DFT results

formula  symmetry  system  method  calculated band gap [eV]
YPt2Ge2  P4/nmm  at 9 GPa  HISS+SOC  0.00
MoWCo3  Cc, #9  -  GGA-PBEsol  0.00